{"formula": "amorphous Ga-Zn oxide (Ga:Zn = 1:1)", "case": "Zn atom (bonded to 4 O and 1 H; to 5 O without the defect; 1.69 Å from the defect) at interstitial H (charge -1; as H on metal; nearest metals Zn at 1.7 Å, Zn at 1.7 Å, Ga at 3.1 Å, Ga at 3.2 Å and Ga at 3.4 Å)", "xc": "LAK on r²SCAN geometries", "remark": "such values missed their lab check; a learned potential made the glass; usually not the lowest form at this charge", "⁶⁷Zn quadrupole coupling constant (C_Q) [MHz]": 23.5}
{"formula": "amorphous oxide of In and Zn in the atomic ratio 1:1", "case": "Zn atom (bonded to 4 O; 3.47 Å from the defect) at an O vacancy (charge +2; the missing O was bonded to 4 In; nearest metals In at 1.7 Å, In at 2.5 Å, In at 2.7 Å, In at 2.7 Å and Zn at 3.5 Å)", "xc": "HSE06 on r²SCAN geometries", "remark": "such values missed their lab check; a learned potential made the glass; the structure isn't a minimum in HSE06", "⁶⁷Zn quadrupole coupling constant (C_Q) [MHz]": 14.6}